[r2SCAN+rVV10] TiN(100) (clean surface), reaction MoF6 → MoF5* + F* at a full inhibitor layer of acetylacetone (enol) (bound by Hacac → C5H7O2* + ½ H2; 3.4 per nm²), 1.78 nm² surface unit cell: transition-state Mo–F distance (reacting atoms) = 2.52 Å, transition-state F–Ti distance (reacting atoms) = 1.86 Å
[r2SCAN molecular dynamics] Ge (space group Fd-3m, cubic), knocked-on germanium atom, primary knock-on atom with 4 bonds to germanium, 0 K simulation cell of 144 atoms, launched roughly 3° off [111] and 3° from head-on toward a bonded neighbor, launch line passing 0.1 Å from the germanium atom 2.5 Å ahead: largest single-atom E_kin excluding the struck atom, following a recoil of 6.91 eV = 4.5 eV, largest single-atom E_kin excluding the struck atom, following a recoil of 8.29 eV = 5.5 eV, largest single-atom E_kin excluding the struck atom, following a recoil of 9.95 eV = 6.9 eV, largest single-atom E_kin excluding the struck atom, following a recoil of 10.9 eV = 7.7 eV, largest single-atom E_kin excluding the struck atom, following a recoil of 11.9 eV = 8.5 eV
[PBEsol ΔSCF on HSE06 geometries] layer of SiO2 on top of Si3N4, N atom (bonded to 4 Si at 1.79 to 1.83 Å; 1.8 Å from the defect's centre; 5.6 Å into the amorphous Si3N4 from the interface) at a Si dangling bond (backed by three N) (charge +1; 6.4 Å into the amorphous Si3N4 from the interface) in a stack (remark: atoms' shifts narrowly missed their lab check; one small model of the interface): N 1s CLS vs. mean BE inside defect-free a-Si3N4 = 1.85 eV, initial-state part of ΔE_B(N 1s) w.r.t. the mean E_B of interior sites in amorphous Si3N4 with the defect absent = 1.86 eV, core-hole relaxation contribution to the N 1s chemical shift vs. the defect-free a-Si3N4 interior average = -0.01 eV
[LAK ΔSCF on r2SCAN geometries] amorphous InGaZnO4 generated with a cooling rate of 270 K/ps, In atom (neighbours O at 2.07, 2.07, 2.13, 2.36 and 2.38 Å; nearest metal Ga at 2.96 Å), sample 7, generated by quenching, no defect introduced (remark: not checked against measurements; a learned potential made the glass): In 3d XPS binding energy shift vs. the mean over In atoms in the defect-free film = 0.32 eV
[rev-vdW-DF2] reaction Cu(iPr-amd)* + H* → Cu* + HiPr-amd* on Cu(111), HiPr-amd: N,N'-diisopropylacetamidine, iPr-amd: N,N'-diisopropylacetamidinate (remark: the saddle is only one stage's, and another may be higher; DFT didn't follow the whole path): d(Cu–N) at the transition state for the bond being cleaved = 1.99 Å, N-H bond length in the transition state (forming bond) = 1.62 Å, ν‡ (magnitude of the imaginary frequency, fixed slab) = 1050 1/cm, Bader charge on the adsorbate in the transition state (net) = -0.11 e, ZPE correction to the forward barrier = -0.07 eV
[LAK ΔSCF on r2SCAN geometries] amorphous indium zinc oxide with an atomic In:Zn ratio of 1:3, O atom (of a hydroxyl; neighbours Zn at 1.97 Å (which has 4 O), Zn at 2.17 Å (5 O), Zn at 2.37 Å (5 O); H at 0.985 Å; 0.98 Å from the defect) at interstitial H (charge -1; as a hydroxyl; nearest metals Zn at 2.3 Å, Zn at 2.4 Å, Zn at 2.5 Å, Zn at 2.7 Å and Zn at 2.9 Å) (remark: a learned potential made the glass; it may ionize in a larger cell; metals trap two of the electrons, and in HSE06 such forms are almost never as stable as charge +1; includes a lasting rearrangement of the glass; without the cell's charged background, about 0.2 eV higher per unit of positive charge): O 1s XPS binding energy shift vs. the mean over O atoms in the defect-free film = 0.25 eV
[dielectric-dependent range-separated hybrid r2SCAN] an adatom of S on free-standing monolayer GaS (remark: the defect holds the carrier little better than the perfect sheet does; such values missed their lab check): charge-state transition level (2+/+) referenced to the VBM = 0.12 eV, charge-state transition level (2+/+) under the CBM = 4.17 eV, position of the +2/+1 defect transition level relative to E_vac = -7.21 eV
[RPBE//rev-vdW-DF2] reaction Rh(cod)(Cp)* → Rh(cyclo[CH2CH2CHCHCH2CHCHCH])(Cp)* + H* on Rh(111) precovered with 5.1 H per nm², 1.57 nm² cell, cod: 1,5-cyclooctadiene (remark: the reactant is unbound in this method, so this means little): intrinsic activation energy of the surface step, from the adsorbed reactant = 0.92 eV
[HSE06 (relaxed in HSE06) + transition-state theory with r2SCAN prefactors] oxygen vacancy (V_O) in amorphous indium gallium zinc oxide with In:Ga:Zn = 1:4:1, sample #2, 174 atoms (remark: a learned potential made the glass; not checked against measurements): log₁₀ D_q (cm² s⁻¹), q = +2, at 100 °C = -17.3, log₁₀ D_q (cm² s⁻¹), q = +2, at 200 °C = -14.0, log₁₀ D_q (cm² s⁻¹), q = +2, at 300 °C = -11.9, log₁₀ D_q (cm² s⁻¹), q = +2, at 400 °C = -10.4
[ωB97X-D3(BJ)] gas-phase reaction between ScBr3 and atomic H yielding ScBr2 and HBr by abstraction: ΔS‡ (298 K, 1 bar, doublet path, vs. separated reactants) = -69.0 J/(mol K), ΔZPE‡ (doublet, relative to separated reactants) = 13.6 kJ/mol
[PBEsol] zinc-blende BP (space group F-43m): d_P–B (4 nearest B) = 1.96 Å, stretching force constant between phosphorus and each of its 4 nearest boron atoms = 9.5 eV/Å²
[HSE06-D3(BJ)//r2SCAN+rVV10] α-cristobalite SiO2(101) with 2.4 OSiMe3 and 2.4 OH per nm², etch step (*O)Si(CH3)3 + HF(g) → *OH + SiF(CH3)3(g) (HF breaking the last Si-O back bond), 1.63 nm² cell (remark: r2SCAN+rVV10 missed its lab check on barriers): intrinsic barrier from the adsorbed state = 1.41 eV, energy of the transition state relative to the isolated reactants = 0.88 eV, E_TS − E_products(ads) = 1.74 eV
[rev-vdW-DF2] MoO2Br2(a) → MoO2Br(a) + Br(a) on the Mo(110) surface with a preadsorbed zinc density of 14.3 atoms/nm², 1.12 nm² surface supercell (remark: this method missed its lab check on clean surfaces' barriers; the barrier may be far too high, as the path may not begin at the reactant's lowest pose; DFT didn't follow the whole path): intrinsic activation energy of the surface step, from the adsorbed reactant = 0.50 eV, apparent activation barrier, referenced to the gas-phase reactant = -0.83 eV
[r2SCAN with semicore states] amorphous In-Zn oxide (In:Zn = 1:5), Zn atom (bonded to 3 O at 1.91 to 1.97 Å), defect-free, quenched sample 2 (remark: such values missed their lab check; a learned potential made the glass): C_Q(⁶⁷Zn) = 46.5 MHz
[harmonic transition-state theory on rev-vdW-DF2] SiClF2* -> SiClF* + F* on δ-Ni2Si(100) with Ni termination, in the b < a < c setting (remark: this method missed its lab check on barriers): log10 of the forward rate constant in s⁻¹ at 200 °C = 2.1, log10 of the forward rate constant in s⁻¹ at 300 °C = 3.9, log10 of the forward rate constant in s⁻¹ at 400 °C = 5.2, log10 of the reverse rate coefficient in s⁻¹ per surface site at 300 °C, for unit coverages of the reacting species = 9.8
[CCSD(T)//ωB97X-D3(BJ)] gas-phase dissociative ionization e⁻ + SiH3Me → SiH2Me⁺ + H + 2 e⁻ (remark: not checked against measurements): 0 K thermochemical limit for the reaction = 11.29 eV
[r2SCAN+rVV10] Pca21 ZrO2(001) capacitor with LaO-terminated LaNiO3(001) electrodes under short-circuit boundary conditions, 8 cation planes thick, cubic perovskite LaNiO3 strained to fit the film, abrupt single-domain model, polarization counted from cubic fluorite, at the interface that the polarization points toward (remark: not checked against measurements; the electrode is strained by up to 5.7%; an electrode reconstructed): film–electrode spacing, measured from the outermost cations to the first electrode plane = 1.92 Å, Δz_buckling (first electrode layer) = 1.39 Å, areal Bader charge density of the nearer half of the electrode = -1.62 e/nm², Bader atomic charge averaged over the film's outermost O atoms = -1.35 e, Δz_max of the film's O beyond its outermost cations = 0.89 Å
[PBEsol] coincidence interface of Mo(110) with O-terminated α-quartz SiO2(0001), domain-matched at 17:6 surface unit cells, 4.7° twist, SiO2 carrying strains of -0.9% and -4.3% (remark: not checked against measurements; an idealized interface; the partner is strained, as a thick film wouldn't be; the partner has distorted; the bare oxygen-rich face may have a lower form; its electronic or magnetic state is unsure): work of separation for cleavage within the Mo, with its interfacial layer left attached = 6.30 J/m2
[transition-state theory on r2SCAN+rVV10] pristine W(110), reaction Hf(MeCp)2Me(OMe) → C14H19HfO* + H* (by C-H scission; Hf(MeCp)2Me(OMe) = methoxo(methyl)bis(methylcyclopentadienyl)hafnium) at a full inhibitor layer of acetylacetone (enol) (bound by Hacac → C5H7O2* + ½ H2; 2.7 per nm²), 1.48 nm² slab cell, gas phase at 10 Pa (remark: not checked against measurements; an unconfirmed saddle; with estimated vibrations): Arrhenius E_a of the reaction from the adsorbed state at 250 °C = 1.53 eV, log10 of the pre-exponential factor for the reaction from the adsorbed state in s⁻¹ at 250 °C = 10.7, decadic logarithm of the rate coefficient in s⁻¹ for reaction out of the adsorbed state at 250 °C = -4.1, log10 of the back-reaction rate constant in s⁻¹ at 250 °C = 4.2, log10 of the reaction probability at 250 °C = -16.0
[transition-state theory on rev-vdW-DF2//r2SCAN+rVV10] a-Si3N4 surface bearing 4.3 NH2 groups and 4.3 NH groups per nm², RuO4 adsorbed on a full inhibitor layer of octylphosphonic acid (bound by OctPO3H2 + NH2* → PC8H18O3* + NH3; 4.3 per nm²), 1.16 nm² slab cell, gas phase at 10 Pa (remark: not checked against measurements; one patch of a glass that a learned potential made; the slab has a lower form; with estimated vibrations): log10 θ_mol,eq (fractional, non-reactive) at 250 °C = -9.5
[r2SCAN-D4//ωB97X-D3(BJ)] the gas-phase dissociative electron attachment e⁻ + Te(SiMe3)2 → Te(SiMe3) + SiMe3⁻ (remark: not checked against measurements): 0 K thermochemical limit for the reaction = 2.11 eV
[r2SCAN] antipolar orthorhombic (Pbca) HfO2 with Cd on 6.25% of the cation sites and compensating vacancies on 3.12% of the O sites, stress-free, one quasi-random Hf30Cd2O62 cell (remark: not checked against measurements): min(a_pc, b_pc, c_pc) = 5.002 Å, pseudocubic lattice parameter b_pc, with a_pc ≤ b_pc ≤ c_pc = 5.098 Å, long-axis lattice parameter of the pseudocubic cell = 5.241 Å
[HSE06-D3(BJ)//r2SCAN+rVV10] Cl-terminated Si0.75Ge0.25(001)-(2×1), pseudomorphically strained to Si (−1.0%), reaction GeH4(g) + Cl* → H* + GeH3Cl(g) (exchange with a surface group; the two bonds swap partners) at a surface Si atom, surface cell area 2.36 nm² (remark: not checked against measurements; one random arrangement of the alloy): forward reaction barrier from the adsorbed state = 1.53 eV, apparent activation energy (TS relative to the separated reactants) = 1.37 eV, barrier for the back reaction of the adsorbed products = 1.24 eV, overall activation energy, largest rise from any state to a later one, with desorption included = 1.53 eV
[ωB97M-V/SMD//B3LYP-D4 with no outer waters] aqueous conversion of [MoF(OH)4(H2O)]⁻ (distorted octahedral, triplet) to [MoF(OH)4]⁻ (trigonal bipyramidal, triplet), mass-balanced with liquid-phase water (remark: not checked against measurements): ΔG°(25 °C) = -11.8 kJ/mol
[r2SCAN+rVV10] clean (001) facet of m-WO3, etch step NF3(g) → 2 F (each on 1 W) + NF (on 1 O) (NF3 breaking its N-F bond), surface unit cell of 1.08 nm²: fluorine-nitrogen distance in the transition-state geometry, for the bond that breaks = 2.05 Å, lower bound for the TS imaginary mode (magnitude) = 225 1/cm
[scalar-relativistic MP2] neutral Mg atom interacting with a neutral Cu atom in vacuum, pair energy minus the sum of the isolated-atom energies, lowest state found (remark: not checked against measurements): interatomic potential at 0.15 Å = 11624.6 eV, interatomic potential at 0.2 Å = 6664.1 eV, interatomic potential at 0.25 Å = 4257.6 eV, interatomic potential at 0.3 Å = 2786.8 eV, interatomic potential at 0.35 Å = 1878.2 eV, interatomic potential at 0.4 Å = 1309.8 eV
[HSE06 on r2SCAN+rVV10 geometries] V_Ba at a (100) 180° domain wall in tetragonal BaTiO3, epitaxially strained to SrTiO3 (a and b fixed), charge state q = -2, defect at fractional coordinates (0, 0, 0) of the non-polar parent cell, one defect per 65 Å² of wall (remark: not checked against measurements; uncorrected for its images' field, which can attract the wall): binding energy of the defect to the domain wall, positive for attraction = 0.014 eV, abs(ΔE) between the two domains = 0.001 eV
[optB88-vdW//rev-vdW-DF2] MoOBr2* → MoBr2* + O* on the Si-terminated Mo3Si(110) surface (remark: this method puts whole depositions too far uphill): reaction energy at infinite separation of the adsorbed species = 0.12 eV
[DD-r2SCAN] zinc blende Si0.5Ge0.5, point defect B_i, chemically ordered alloy, most stable configuration at every charge state (remark: not checked against measurements): relaxation volume for q = +1, E_F at the VBM = 0.1 Å^3, relaxation volume for q = +1, E_F at the CBM = -2.5 Å^3, dE_f/dε_∥ ((001) biaxial strain, tension positive, charge state +1, E_F = E_VBM) = -1 meV/%, strain sensitivity of the defect formation energy under [110] uniaxial tensile stress, signed minimum over orientations (q = +1, Fermi level at VBM) = -8 meV/%, max ∂E_form/∂ε for [110] uniaxial stress, tension positive, maximum taken over orientations, charge state q = +1, ε_F = VBM = 7 meV/%
[PBE0-D3(BJ)] gas-phase reaction GaF(OH)2 → GaF(OH) + OH: length of the Ga-O bond to the dissociating ligand before dissociation = 1.753 Å, total bond order to the leaving ligand (Wiberg-Mayer analysis) = 0.90, relaxed force constant of the dissociating bond = 418 N/m, Bader charge of the leaving ligand in the reactant = -0.60 e, vertical electronic dissociation energy (unrelaxed fragments) = 422 kJ/mol
[PBEsol on r2SCAN+rVV10 geometries] unsupported (201) nanosheet comprising 12 cationic layers of antipolar Pbca-HfO2, orientation given in the axes of a 10.0 × 5.2 × 5.0 Å cell, both faces clean (remark: not checked against measurements): surface energy γ (mean of both faces) = 1.61 J/m2, ΔE vs. bulk monoclinic (P21/c) = 351.2 meV per cation, ΔE_bulk of the parent phase relative to the m-phase (P21/c) = 42.3 meV per cation, absolute vacuum-level difference between the two surfaces = 0.00 eV
[r2SCAN] MgAl2O4 spinel, point defect N_O: Bader charge on N for defect charge state q = +4 = 0.01 e, Bader charge on N for defect charge state q = +3 = -0.45 e, Bader charge on N for defect charge state q = +2 = -0.77 e, Bader charge on N for defect charge state q = +1 = -1.13 e, Bader charge on N for defect charge state q = 0 = -1.81 e, Bader charge on N for defect charge state q = -1 = -2.43 e